First-principles data

- Bi2RuFeO6 [R3], Ge substituting for Bi (site 2 of 2), 1 in 6: r2SCAN (remark: not the ground state; doubtful: it includes the strain energy of another functional's geometry) substitution energy 0.73 eV
- β-N4Si3 [#176], Sb-for-Si substitution (SbSi), 1 in 12: SevenNet-l3i5+D3(BJ) (machine-learned potential) substitution energy 5.72 eV
- wurtzite CSi, P-for-C substitution (PC), 1 in 24: PBEsol+D3(BJ) (remark: doubtful: it includes the strain energy of another functional's geometry) substitution energy 2.84 eV
- SnSSe [P63mc], P substituting for Se, under +0.75% of biaxial strain in the (0001) plane (on the ordered crystal's own axes), 1 in 8: PET-OMat-S (machine-learned potential) (remark: doubtful: it includes the strain energy of another functional's geometry) substitution energy 1.77 eV
- Cd2HgS2Te [#156], P-for-S substitution (PS) (next to 3 Cd and 1 Hg), 1 in 8: r2SCAN substitution energy 1.45 eV
- Sc3BIn [R-3m], N substituting for B, 1 in 7: PBE substitution energy -3.74 eV
- Al4GaP5 [#8], C-for-P substitution (CP) (site 3 of 5), 1 in 15: optB88-vdW (remark: doubtful: it includes the strain energy of another functional's geometry) substitution energy 2.47 eV
- IK [#71], S-for-I substitution (SI), under -2.25% of biaxial strain in the (110) plane, 1 in 16: LDA (remark: doubtful: it includes the strain energy of another functional's geometry) substitution energy 3.21 eV